DFT results

According to HSE06, LaPtZnAl2 (space group I4mm) has a lowest q = 0 optical phonon frequency ν_opt (minus sign if imaginary) of 75.08 cm⁻¹. At the GFN1-xTB (tight binding) level, B5AlP4As2 (space group P3m1, trigonal) shows a lowest q = 0 optical phonon frequency ν_opt (minus sign if imaginary) of 59.47 cm⁻¹. At the HISS level, Co2Al2Si (space group P-3m1, trigonal) shows a lowest q = 0 optical phonon frequency ν_opt (minus sign if imaginary) of 252.4 cm⁻¹. According to PBEsol, Hf2CN4 (space group P-3m1, trigonal) has a lowest q = 0 optical phonon frequency ν_opt (minus sign if imaginary) of 115.2 cm⁻¹, an average high-frequency dielectric constant of 6.537, a linear CTE α_avg (300 K) of 6.454 ppm/K, a basal-plane linear expansion coefficient α⊥ at room temperature of 6.332 ppm/K, a linear thermal expansion coefficient parallel to the c axis at room temperature of 6.697 ppm/K and a macroscopic Grüneisen parameter at room temperature of 1.485. According to r2SCAN, LaY3Fe4C4 (space group I4mm, tetragonal) has a lowest q = 0 optical phonon frequency ν_opt (minus sign if imaginary) of 84.84 cm⁻¹. At the PET-OMat-S (machine-learned potential) level, A15 trichromium silicide ((001)-plane biaxial strain: -2.4%) shows a lowest q = 0 optical phonon frequency ν_opt (minus sign if imaginary) of 211.5 cm⁻¹. According to r2SCAN, Ba2SeH2 (space group I4/mmm, tetragonal) (+1% equibiaxial strain in (100), other strain components zero) has a lowest q = 0 optical phonon frequency ν_opt (minus sign if imaginary) of 69.66 cm⁻¹. According to r2SCAN, HgZn3S2Se2 (space group Pm) (+2% uniaxial strain along [100]) has a lowest q = 0 optical phonon frequency ν_opt (minus sign if imaginary) of 31.30 cm⁻¹. At the MACE-MPA-0 (machine-learned potential) level, NaTlTeSe4 (space group Cm, monoclinic) shows a lowest q = 0 optical phonon frequency ν_opt (minus sign if imaginary) of 24.32 cm⁻¹. At the PBEsol level, MgCu5 (space group P6/mmm, hexagonal) shows a lowest q = 0 optical phonon frequency ν_opt (minus sign if imaginary) of 44.50 cm⁻¹, a phonon resistivity ρph perpendicular to c at room temperature of 7.657 μΩ-cm, a c-axis resistivity due to electron-phonon scattering at room temperature of 4.727 μΩ-cm, a dimensionless electron–phonon coupling λel-ph of 0.330 and an electronic mean free path ℓ at room temperature of 15.47 nm. According to optB88-vdW, nitrogen (space group C222_1, orthorhombic) (pressurized to 2 GPa) has a lowest q = 0 optical phonon frequency ν_opt (minus sign if imaginary) of 60.70 cm⁻¹. At the r2SCAN level, Ta2Au (space group P4/nmm, tetragonal) shows a lowest q = 0 optical phonon frequency ν_opt (minus sign if imaginary) of 75.76 cm⁻¹. According to LDA, VRu2Hg (space group Fm-3m, cubic) (pressurized to 10 GPa) has a lowest q = 0 optical phonon frequency ν_opt (minus sign if imaginary) of 131.6 cm⁻¹. At the PBEsol level, GeSi2 (space group I4_1/amd, tetragonal) shows a lowest q = 0 optical phonon frequency ν_opt (minus sign if imaginary) of 96.14 cm⁻¹, an orientation-averaged phonon thermal conductivity at room temperature of 56.44 W/(m K) and a κL (⊥ c, 300 K) of 63.85 W/(m K). According to r2SCAN, NaZnSeH (space group R-3m, rhombohedral) ((11-20)-plane biaxial strain: -0.75%) has a lowest q = 0 optical phonon frequency ν_opt (minus sign if imaginary) of 51.53 cm⁻¹, an average high-frequency dielectric constant of 4.620 and a mean long-wavelength refractive index of 2.149. According to r2SCAN+D3(BJ), In2GaTeSe2 (space group P3m1, trigonal) (uniaxially strained by +1.6% along [11-20], zero transverse strain) has a lowest q = 0 optical phonon frequency ν_opt (minus sign if imaginary) of 13.14 cm⁻¹.